ordered Hf₀.₅Zr₀.₅N (space group Pm), C_N defect (site 2 of 6), 8.33% C by PBE → mean density of states in a window of roughly ±0.4 eV centred on EF 0.297 states/eV per atom
AlB2-type TiB2 (space group P6/mmm) by r²SCAN+D3(BJ)-ATM → mean density of states in a window of roughly ±0.4 eV centred on EF 0.120 states/eV per atom
anti-CdI2-type Ti2O (space group P-3m1) by GFN1-xTB (tight binding) → mean density of states in a window of roughly ±0.4 eV centred on EF 2.356 states/eV per atom
TaTi₃Si₄ (space group Pmmm), Zr_Ta defect, 1 in 4 by vdW-DF-C09 → mean density of states in a window of roughly ±0.4 eV centred on EF 0.603 states/eV per atom
MgSn₂ZnO₄ (space group Cmmm) by r²SCAN+rVV10 → mean density of states in a window of roughly ±0.4 eV centred on EF 0.131 states/eV per atom
Zr2CS MAX phase (space group P63/mmc), P substituting for S, 1 in 8 by LDA → mean density of states in a window of roughly ±0.4 eV centred on EF 0.223 states/eV per atom
Sc₆CdIn (space group P6̄m2), Zr_Sc defect (site 2 of 2), 1 in 18 by PBE (remark: doubtful: the average over energy may be far from the value at the Fermi level itself, and can even change the other way) → mean density of states in a window of roughly ±0.4 eV centred on EF 1.343 states/eV per atom
SnPt₄Se₁₀ (space group C2/m) by LDA → mean density of states in a window of roughly ±0.4 eV centred on EF 0.237 states/eV per atom
Ti₆Pt₇Al₁₆ (space group Fm3̄m) by TPSS → mean density of states in a window of roughly ±0.4 eV centred on EF 0.343 states/eV per atom
C14 Mg2Y (space group P63/mmc), Sr substituting for Y, 25% Sr by PBEsol → mean density of states in a window of roughly ±0.4 eV centred on EF 1.000 states/eV per atom
ordered Si₀.₅Sn₀.₅ (space group P3m1), Al_Si defect (site 2 of 4), 6.25% Al by PBEsol (remark: doubtful) → mean density of states in a window of roughly ±0.4 eV centred on EF 0.152 states/eV per atom
G-phase MnAl₁₂, Ge_Al defect, 1 in 24 by PBEsol → mean density of states in a window of roughly ±0.4 eV centred on EF 0.309 states/eV per atom
Co5O8 (space group F-43m) by LDA (remark: doubtful) → mean density of states in a window of roughly ±0.4 eV centred on EF 0.716 states/eV per atom, degree of spin polarisation around EF -43.15 %
GeSiCSn (space group P3m1) by PBEsol → mean density of states in a window of roughly ±0.4 eV centred on EF 0.088 states/eV per atom
NbMoS₄ (space group P6̄m2), Ta_Nb defect, under +3% of biaxial strain in the (0001) plane, 1 in 4 by optB88-vdW → mean density of states in a window of roughly ±0.4 eV centred on EF 0.364 states/eV per atom
HfTi₂N₃ (space group I4/mmm), V_N⁰ defect (next to 1 Hf and 5 Ti), 30-atom cell by PBEsol → mean density of states in a window of roughly ±0.4 eV centred on EF 0.412 states/eV per atom